DFT results

oxygen-vacancy–fluorine complex near the interface of SiO2-capped polar GaN, GaN(0001)/a-SiO2, Ga face, interface 1, distance 1.2 Å into a-SiO2 | TASK (remark: one site in one model; a metastable level in HSE06; the same calculation in HSE06 missed its lab check) | transition level above valence band of GaN (+1/0): 2.54 eV
V_O defect in the interface region of Al2O3 on GaN(0001), GaN(000-1)/a-Al2O3, N face, interface 2, distance 1.1 Å into a-Al2O3 | DFT-r2SCAN (remark: one site in one model; one charge is only metastable; the defect moves or rebonds away from this site; a lower structure may be missing; the same calculation in HSE06 missed its lab check) | transition level above valence band of GaN (+2/+1): 4.12 eV
C on Ga's site with added H near the interface of Si3N4 on the polar faces of GaN, interface 1 (Si3N4 on Ga-polar GaN(0001)), 0.5 Å into the GaN | DFT-r2SCAN (remark: one site in one model; one charge is only metastable; includes a wider rearrangement of the stack; the same calculation in HSE06 missed its lab check) | transition level above valence band of GaN (0/-1): 2.79 eV | transition level above valence band of GaN (-1/-2): 2.93 eV